* Ti4TaP5 (R-3m): DFT (r2SCAN) magnetic moment 0.0 μB/atom
* MgCl2·2H2O (No. 12): r2SCAN+D3 magnetic moment 0.0 μB/atom
* double perovskite MoMnBa2O6 (No. 225): r2SCAN+U+rVV10 magnetic moment 0.0 μB/atom
* MoSiAs (No. 129): DFT (r2SCAN) magnetic moment 0.0 μB/atom